DFT results

According to DFT (r2SCAN), tetragonal La4Si2Sb (#122) has a 450 nm reflectance of 44 %, a 550 nm reflectance of 41 %, a 633 nm reflectance of 41 % and a 650 nm reflectance of 41 %.
At the DFT (r2SCAN) level, ZrNbAg2Ge4 (P4mm) shows a mean atomic volume of 17.4 Å³/atom.